Simulation summary

1. rhombohedral Ag6MgF12 (R-3, rhombohedral): r²SCAN net magnetic moment μ 0.21 μ_B/atom
2. cubic In7RhGeO8 (F-43m, cubic): r2SCAN + spin-orbit coupling (remark: The undoped crystal's own electrons and holes change the coefficient by 10 μV/K or more up to 10¹⁹ per cm³ at 900 K, and the second set's often at heavier doping and lower temperature too. Those values hang on the gap, and on giving electrons and holes the same relaxation time. r2SCAN usually makes a gap too narrow. HSE06 gives these bands a gap of 1.66 eV; The holes are so heavy that they may hop rather than move in bands, which the calculation assumes) equilibrium electron-hole pair density of the undoped crystal at 900 K 2.3e+17 cm^-3
3. NaSi (C2/c), at 300 K: r²SCAN frequency at which the normalised accumulated lattice thermal conductivity reaches 50% 38 cm⁻¹, frequency at which the normalised accumulated lattice thermal conductivity reaches 90% 131 cm⁻¹
4. trigonal SrMg2S3 (P-3m1, trigonal): r²SCAN phonon free energy F_ph(50 K) 37 meV/atom, phonon free energy F_ph(100 K) 34 meV/atom, phonon free energy F_ph(200 K) 20 meV/atom, phonon free energy F_ph(298 K) -5 meV/atom, phonon free energy F_ph(600 K) -124 meV/atom, phonon free energy F_ph(1000 K) -341 meV/atom
5. cubic MgGaF6 (Fm-3m, cubic): r²SCAN (remark: may be too low, without LO-TO splitting) upper limit of the phonon spectrum 612 cm⁻¹
6. WCl4 (P-1), at 600 K: r2SCAN+U+rVV10 C_V per unit volume 1.65 MJ/(m³ K)
7. tetragonal PtAuAl4 (P4/mmm, tetragonal): r²SCAN superconducting transition temperature for μ* = 0.10 0.61 K, superconducting transition temperature for μ* = 0.16 0.00 K
8. orthorhombic CaAlPO (Pmc2_1, orthorhombic): r²SCAN n_a 2.314, refractive index for polarisation parallel to the b-axis 2.184, n_c 2.193
9. rhombohedral In2CrVO6 (R3, rhombohedral): r2SCAN+U calculated band gap of the nonpolar reference structure 0.98 eV
10. tetragonal ordered Cd0.25Zn0.75Se (P-4m2, tetragonal): r2SCAN+rVV10 average Cd vibrational frequency ω_av 104 cm⁻¹, average Zn vibrational frequency ω_av 146 cm⁻¹, average Se vibrational frequency ω_av 160 cm⁻¹
11. trigonal Ba3ZrNb2O9 (P-3m1, trigonal): r²SCAN phonon free energy F_ph(50 K) 55 meV/atom, phonon free energy F_ph(100 K) 53 meV/atom, phonon free energy F_ph(200 K) 41 meV/atom, phonon free energy F_ph(298 K) 22 meV/atom, phonon free energy F_ph(600 K) -77 meV/atom, phonon free energy F_ph(1000 K) -265 meV/atom
12. orthorhombic MgAlCrS4 (Imma, orthorhombic): r²SCAN upper limit of the phonon spectrum 443 cm⁻¹, highest Γ-point LO phonon wavenumber 434 cm⁻¹, centroid of the phonon DOS 264 cm⁻¹, Debye temp. (from avg. phonon frequency) 506 K, width of the widest forbidden frequency range between phonon bands 0 cm⁻¹, energy of zero-point lattice vibrations 49.1 meV/atom